## interfacial Si dangling bond (C₃ back-bonds) at nitrided SiO2 on polar 4H-SiC, 0.7 Å into the 4H-SiC from interface 1, the Si face, (0001), of 4H-SiC against nitrided SiO2, total charge 0, reaction: Si• + H2S → Si-SH + H
DFT (r2SCAN) results
remark: one path at one site in one model; the bonds that change differ from those named; a doubtful saddle; no saddle lies above both ends; not checked against measurements
energy at the top of the minimum-energy path relative to the unreacted neutral dangling bond and isolated H2S: 0.82 eV